Simulation summary

HfCl4 adsorbed on amorphous SiO2 with 4.1 F per nm² (1.45 nm² cell, gas at 10 Pa) was studied in transition-state theory on ωB97M-V//r2SCAN+rVV10 (remark: not checked against measurements; one patch of a glass that a learned potential made; the slab has a lower form), where its log10 of the equilibrium fractional coverage of the molecular (non-dissociated) precursor state at 250 °C, ignoring its reactions equals -7.0.